## NbFe4Au (F-43m, #216), in the unit cell of ZrFe4Au
PBEsol results
D(E) averaged from about 0.2 eV below to about 0.2 eV above EF: 0.707 states/eV per atom
spin polarization around the Fermi energy: -20.25 %
max. atomic spin moment ms: 1.853 μB

## Hf3TiN4 (I4/mmm, #139)
OFR2 results
D(E) averaged from about 0.2 eV below to about 0.2 eV above EF: 0.356 states/eV per atom

## LaFe2Ge2 (I4/mmm, #139), under uniaxial strain of +1.6% in the [100] direction
LDA results
D(E) averaged from about 0.2 eV below to about 0.2 eV above EF: 0.727 states/eV per atom
ΔE vs. the undeformed cell: 1.913 meV/atom
applied uniaxial stress (σ > 0 for tension): 2.618 GPa

## AgAl5 (P-1)
r2SCAN results
D(E) averaged from about 0.2 eV below to about 0.2 eV above EF: 0.310 states/eV per atom